{"formula": "α-quartz SiO2(0001) with 9.7 geminal silanols per nm²", "case": "etch step (*O)2SiF(OH) + HF(g) + NH3(g) → (*O)2SiF2 + H2O(g) + NH3(g) (HF replacing OH, with NH3 as the proton's relay), 1.44 nm² cell", "xc": "HSE06-D3(BJ)//r2SCAN+rVV10 with a CCSD(T) cluster correction", "remark": "r2SCAN+rVV10 missed its lab check on barriers; a higher saddle may lie on the way; a proton is already shared or passed in the adsorbed state; the saddle covers only a later part of the step; the saddle may be that of another motion", "activation barrier (from the adsorbed state) [eV]": 0.68, "overall barrier (largest rise from any state to a later one, desorption included) [eV]": 1.23}
{"formula": "clean Ge(001)-(2×1)", "case": "reaction Si2H6(g) → Si2H5* + H* (dissociative adsorption) at neighbouring atoms of two dimers in one row (bare Ge and bare Ge), A = 2.56 nm² per surface cell", "xc": "rev-vdW-DF2//r2SCAN+rVV10", "remark": "r2SCAN+rVV10 missed its lab check on barriers", "activation barrier (from the adsorbed state) [eV]": 0.56, "transition-state energy (relative to the separated reactants) [eV]": 0.09, "reverse barrier [eV]": 1.20, "overall barrier (largest rise from any state to a later one) [eV]": 0.56}